Computed values

Task: estimate the DD-PBE0 on HSE06 geometries result for a Ti_{C} center in cubic diamond (C) (charge +1, spin 1/2, about C1 symmetry, nucleus: C with 3 C at 1.46 to 1.53 Å and 1 Ti at 1.81 Å, 1.81 Å from the atom with the most spin, the higher in isotropic coupling's size of 2 such).
Answer: carbon-13 contact hyperfine coupling 17.7 MHz, anisotropic ¹³C HFC A_aniso (A∥ = A_iso + 2A_aniso) 21.9 MHz and atomic spin population (Voronoi partitioning) 0.168 electrons

Q: What does PBEsol on HSE06 geometries give for P on C's site next to interstitial O in 4H-SiC in P63mc (4H polytype, charge 0, spin 1/2, on the quasi-cubic site of C, about C1 symmetry, nucleus: C with 4 Si at 1.86 to 1.90 Å, 5.4 Å from the atom with the most spin) (remark: this charge is never the stable one; probably depends on the cell's size; sensitive to the k-mesh; rough, as it's sensitive to the k-mesh)?
A: The carbon-13 contact hyperfine coupling is 46.5 MHz and the anisotropic ¹³C HFC A_aniso (A∥ = A_iso + 2A_aniso) is 0.85 MHz.

Task: estimate the PBEsol on HSE06 geometries result for La_{Hf}–C_{O} in baddeleyite-type HfO2 (charge -2, spin 1/2, on the O site with 4 Hf at a mean 2.20 Å, about C1 symmetry, nucleus: C with 3 Hf at 2.15 to 2.20 Å and 1 La at 2.37 Å, part of the defect and with the most spin).
Answer: carbon-13 contact hyperfine coupling 35.3 MHz, anisotropic ¹³C HFC A_aniso (A∥ = A_iso + 2A_aniso) 54.5 MHz and atomic spin population (Voronoi partitioning) 0.654 electrons